Computed values

1. CaCu₂O₄ (space group Pmna, No. 53), Hg_Cu, on 1 of 8 sublattice sites: PET-OMat-S (machine-learned potential) substitution energy 1.94 eV